Simulation summary

trigonal GeSiP2 (space group P3m1) | rVV10 | computed band gap: 0.88 eV
tetragonal MgLa6Al (space group P4/mmm), uniaxially strained by +3% along [001], zero transverse strain | PBE | computed band gap: 0.00 eV